First-principles data

α-cristobalite SiO2(101) slab terminated by 4.9 single Si–OH groups per nm² of surface, etch step (*O)2(*S)SiF + HF(g) + HF(g) → (*O)2SiF2 + *SH + HF(g) (HF breaking the Si-S back bond, with a second HF as the proton's relay; S in place of one of the site's O neighbours), cell area 1.63 nm² | RPBE//r²SCAN+rVV10 (remark: not checked against measurements) | co-adsorption energy of both molecules before reaction (negative if bound): -0.66 eV | reaction energy (from the separated reactants to the separated products): 0.62 eV | reaction energy (from the separated reactants to the adsorbed products, before desorption): 0.63 eV | desorption energy of the gaseous product: -0.01 eV
the reaction COOH* → CO* + OH* on Ru/Si-terminated CsCl-type RuSi(110) | rev-vdW-DF2 | C-O distance in the transition state (breaking bond): 1.78 Å | magnitude of the transition state's imaginary frequency (rigid slab): 260 cm-1 | net Bader charge on the adsorbate in the transition state: -0.51 e | zero-point correction to the forward barrier: -0.09 eV
amorphous Ga-Zn oxide (Ga:Zn = 1:1), Ga atom (neighbours O at 1.83, 1.84 and 1.96 Å; nearest metal Zn at 3.01 Å; 1.69 Å from the defect) with the most spin in its sphere at an O vacancy (charge +1; the missing O was bonded to 1 Ga and 2 Zn; nearest metals Ga at 1.7 Å, Zn at 2.0 Å, Zn at 2.1 Å, Zn at 2.9 Å and Zn at 3.8 Å) | HSE06 on r²SCAN geometries (remark: a learned potential made the glass; this form is never the stable one in HSE06) | net s spin on the atom (in its PAW sphere): 0.122 electrons | net p spin on the atom (in its PAW sphere): 0.121 electrons | net d spin on the atom (in its PAW sphere): 0.007 electrons
gas-phase ion-pair formation e⁻ + CrMe2 → CrMe⁺ + CH3⁻ + e⁻ | ωB97M-V//ωB97X-D3(BJ) (remark: not checked against measurements) | thermochemical threshold energy at 0 K: 9.17 eV
amorphous InGaZnO_x (In/Ga/Zn molar ratio 2/1/3), O atom (bonded to 1 Ga and 3 Zn; 3.77 Å from the defect) at interstitial H (charge -1; as a hydroxyl; nearest metals Zn at 2.4 Å, Zn at 2.5 Å, In at 2.6 Å, In at 2.6 Å and In at 2.7 Å) | LAK on r²SCAN geometries (remark: such values missed their lab check; a learned potential made the glass; metals trap two of the electrons, and in HSE06 such forms are almost never as stable as charge +1; includes a lasting rearrangement of the glass) | quadrupole coupling C_Q of ¹⁷O: -2.41 MHz
H_i at the a-SiO2/a-InGaZnO4 interface (model no. 2), 4.0 Å from interface 2 in a-SiO2, bonded to 1 O for q = +1 and to 1 Si for q = -1, EF at the VBM of a-InGaZnO4, relative to H2 molecules | HISS (remark: one site in one model; not checked against measurements) | formation energy (charge 0): 2.29 eV | formation energy (charge -1): 5.42 eV
bare (0001)-oriented ruthenium surface, In atom (in ClIn; bonded to Cl, and to 3 Ru of the surface) of reacted InCl3 (split into ClIn (on Ru) and 2 × Cl (on Ru)), surface concentration Γ = 0.99 nm⁻² | PBEsol ΔSCF on r²SCAN+rVV10 geometries (remark: its lab check passed, but had no case like this; its calibration, in a metal, may not carry over; other products may be lower) | core-level In 3d5/2 binding energy (from the Fermi level, calibrated to one measured line): 443.95 eV
monoclinic P21/c Hf0.5Zr0.5O2 with 6.25% cation-site Al doping and 1.56% of O sites vacant for charge compensation, epitaxially strained to the (111) plane of the polar phase at +1% biaxial strain, in its own lowest-energy orientation, single Hf15Zr15Al2O63 SQS | r²SCAN+rVV10 (remark: the monoclinic phase is strongly distorted) | volume per cation site: 34.91 Å³ | mean in-plane stress (positive if tensile): 4.7 GPa
hydroxylated (-111) surface of monoclinic HfO2 with 2.3 terminal and 2.3 bridging OH groups per nm², Cl atom (bonded to Hf of the surface) of reacted HCl (split into Cl (on Hf) and H (on O)), surface concentration Γ = 0.76 nm⁻² | HSE06 ΔSCF on r²SCAN+rVV10 geometries (remark: not checked against measurements; other products may be lower) | core-level Cl 2p3/2 binding-energy shift (relative to Cl bonded to H in gaseous HCl): -4.54 eV
first transition state in the aqueous oxidation of the Si-H bond of SiH2(GeH3)-H (a cluster model of SiGe) by HO2⁻, 3 further explicit waters, etchant at 1 mol/L, multistep oxidation; at this point: Si-O forms | B3LYP-D4/C-PCM | Si-H distance (bond to the leaving group): 1.483 Å | magnitude of the imaginary frequency: 52 cm-1 | Si-O distance (forming bond): 2.455 Å | angle between the forming bond and the bond to the leaving group: 79 degrees
In-Zn-O in the amorphous phase (In:Zn at. ratio 1:5), O atom (bonded to 3 Zn; to 4 Zn without the defect; 2.55 Å from the defect) at an O vacancy holding one H (charge +1; as H on metal; the missing O was bonded to 1 In and 4 Zn; nearest metals Zn at 1.8 Å, Zn at 2.2 Å, In at 2.2 Å, Zn at 2.6 Å and Zn at 2.7 Å) | LAK on r²SCAN geometries (remark: such values missed their lab check; a learned potential made the glass) | quadrupole coupling C_Q of ¹⁷O: 3.06 MHz
V_N in the a-HfO2/TiN(111) stack (two TiN(111) electrodes, O excess of 5.2 nm⁻²), depth in electrode 1.1 Å (from interface 1), coordination 6 Ti, sheet density 8.6×10¹³ cm⁻² | hybrid DFT (HSE06) (remark: one site in one model; includes a wider rearrangement of the stack; run without spin; only its sign was checked against measurements) | shift of the electron barrier (positive if the effective work function rises): -0.03 eV
I41/amd TiO2 (anatase) as a freestanding (001) slab 6 cation layers thick, both faces substituted, each with 3 × (NH instead of O) per 57 Å², 2×2 cell | r²SCAN on r²SCAN+rVV10 geometries (remark: not checked against measurements) | surface energy (mean of both faces, relative to the crystal and free NH3 and H2O at 0 K): 1.89 J/m2 | energy change from the bare film (per O replaced by NH, taking up NH3 and giving off H2O, negative if favorable): 0.841 eV
N on O's site in amorphous In-Ga-Zn oxide (In:Ga:Zn = 1:2:1), at an O site originally bonded to Zn at 1.87 Å, Zn at 1.91 Å, In at 1.99 Å | HSE06 (relaxed in HSE06) (remark: a learned potential made the glass; not checked against measurements, and a related check on crystals missed; one site in one model; includes a lasting rearrangement of the glass) | transition level above valence band (+1/-1): 2.01 eV
one excess Ir atom in hydrogenated a-SiCN at 39 at.% H, mean of per-cell minimum-energy sites | PBEsol on r²SCAN geometries (remark: not checked against measurements; the glass is a bond-switching model) | transition level above valence band (+1/0): 1.55 eV | transition level above valence band (0/-1): 1.83 eV
gas-phase dissociation GaMe(tBu)⁻ → Ga(tBu) + CH3⁻ | ωB97M-V//ωB97X-D3(BJ) (remark: not checked against measurements) | dissociation energy at 0 K: 2.51 eV
amorphous InGaZnO4 surface at a coverage of 6.9 OH per nm², Mo atom (in ClMoO2; bonded to 2 O and Cl, and to 2 O of the surface) of the adsorbed product of the step O-H* + MoO2Cl2 → O-MoO2Cl* + HCl, surface concentration Γ = 0.86 nm⁻² | PBEsol ΔSCF on r²SCAN+rVV10 geometries (remark: its lab check passed, but had no case like this; one small patch, and a learned potential made the glass; the surface is metastable, as it has a lower form; its calibration, in a metal, may not carry over; the product may have lower forms; less sure, as electrons probably drifted into a level that the hole pulls down; functionals disagree widely; less sure for a transition metal in a compound) | core-level Mo 3d5/2 binding energy (from the vacuum level of the adsorbate-free surface, calibrated to one measured line): 236.88 eV
adsorbate-free GaN(10-10) at an in-plane lattice strain of +3.0%, reaction NH3(g) → NH2* + H* (dissociative adsorption; NH2 goes to the Ga atom and H to the N atom) at two bonded surface atoms (bare Ga and bare N), 1.40 nm² supercell | RPBE//r²SCAN+rVV10 (remark: not checked against measurements) | adsorption energy before reaction (negative if bound): -0.97 eV | reaction energy (from the separated reactants to the product): -1.36 eV
a-Al2O3 with a surface OH coverage of 7.2 per nm², reaction O-H* + MoOF4 → O-MoOF3* + HF at a full inhibitor layer of aniline (bound by aniline + OH* → C6H6N* + H2O; 4.5 per nm²), less one molecule per cell,, surface cell area 1.11 nm² | HSE06-D3(BJ)//r²SCAN+rVV10 (remark: not checked against measurements; a higher saddle may lie on the way; its electronic state is in doubt; one patch of a glass that a learned potential made; the slab has a lower form) | activation barrier (from the adsorbed state): 1.63 eV
Al DB with three N back bonds near the Si3N4/Al0.25Ga0.75N interfaces on the polar faces, 0.7 Å into the Al0.25Ga0.75N from interface 1, the metal face, (0001), of Al0.25Ga0.75N against Si3N4, total charge 0, reaction: Al-H + H′2 → Al-H′ + HH′ | DFT (r2SCAN) (remark: one path at one site in one model; more than one step, with one saddle converged; only H's modes are counted; not checked against measurements) | zero-point correction to the forward barrier (with hydrogen): -0.049 eV | zero-point correction to the forward barrier (with deuterium): -0.034 eV | zero-point correction to the reverse barrier (with hydrogen): -0.048 eV | zero-point correction to the reverse barrier (with deuterium): -0.034 eV | zero-point correction to the reaction energy (with hydrogen): 0.000 eV | zero-point correction to the reaction energy (with deuterium): 0.000 eV
polar orthorhombic (Pca21) HfO2 with Si on 6.25% of the cation sites, (111) film, -2% biaxial strain, Hf30Si2O64 SQS cell, homogeneous polarization switching via the tetragonal phase | r²SCAN+rVV10 (remark: the tetragonal structure is distorted) | volume per cation site (at the transition state): 32.72 Å³ | calculated band gap (at the transition state): 5.00 eV
amorphous InGaZnO_x (In/Ga/Zn molar ratio 1/1/4), O atom (bonded to 4 Zn; 3.16 Å from the defect) at an O vacancy holding one H (charge +1; as H on metal; the missing O was bonded to 1 Ga and 2 Zn; nearest metals Ga at 1.7 Å, Zn at 1.9 Å, Zn at 2.9 Å, Ga at 3.4 Å and Zn at 3.4 Å) | DFT (r2SCAN) (remark: not checked against measurements; a learned potential made the glass; without the cell's charged background, about 0.2 eV higher per unit of positive charge; with the core hole its sign may differ) | initial-state O 1s binding-energy shift (relative to its element's mean in the defect-free film): -0.18 eV | initial-state O 1s binding-energy shift (relative to the same atom without the defect): 0.15 eV
gas-phase ion-pair formation e⁻ + ZnMe2(SMe2) → ZnMe(SMe2)⁺ + CH3⁻ + e⁻ | PBE0-D3(BJ)//ωB97X-D3(BJ) (remark: not checked against measurements) | thermochemical threshold energy at 0 K: 8.09 eV
zinc-blende GaP, substitutional W on the Ga site (W_Ga), N_defect = 1e20 cm^-3, charge state -1, free-carrier scattering omitted | r²SCAN + T-matrix and Boltzmann transport (remark: this method missed its lab check on dopants that give free carriers) | mean phonon-defect scattering rate from the mass change alone (0.5 THz): 0.026 ns⁻¹ | mean phonon-defect scattering rate from the mass change alone (1 THz): 0.59 ns⁻¹ | mean phonon-defect scattering rate from the mass change alone (1.5 THz): 6.4 ns⁻¹ | mean phonon-defect scattering rate from the mass change alone (2 THz): 93 ns⁻¹ | mean phonon-defect scattering rate from the mass change alone (3 THz): 41 ns⁻¹